Compound; System; Functional; Remark; Defect formation energy, q = +1 [eV]
F_O in a-InGaZnO4; at an O site originally bonded to Ga at 1.84 Å, Ga at 1.88 Å, Zn at 2.03 Å, Fermi level at the conduction band minimum, against ½F2 and ½O2; DD-PBE0; "a learned potential made the glass; not checked against measurements; one site in one model"; -0.06